Calculated properties

| compound | case | functional | remark | result |
|---|---|---|---|---|
| interstitial H in amorphous In-Zn-O with an In/Zn atomic ratio of 5/1 | avg. over sites | r2SCAN | a learned potential made the glass; not checked against measurements; leaves out levels buried in the valence band, so may be too shallow; some of its traps are shallow in r2SCAN, and may ionise in a larger cell | occupied Kohn–Sham defect level relative to the CBM, q = -1, hydroxyl beside two trapped electrons -0.01 eV |
| oxygen vacancy in amorphous mixed In–Mg oxide, metal ratio In:Mg = 5:1 | averaged over 11 sites whose O site has 3 In and 1 Mg neighbours | HSE06 | a learned potential made the glass; probably too shallow; leaves out levels buried in the valence band; some of its traps are shallow in r2SCAN, and may ionise in a larger cell | filled KS defect level vs. CBM, q = 0 -0.66 eV |
| an O vacancy in amorphous Sn-Zn oxide (Sn:Zn = 2:1) | mean over sites | DD-PBE0 | a learned potential made the glass; leaves out levels buried in the valence band, so may be too shallow; some of its traps are shallow in r2SCAN, and may ionise in a larger cell | filled KS defect level vs. CBM, q = 0 -1.70 eV |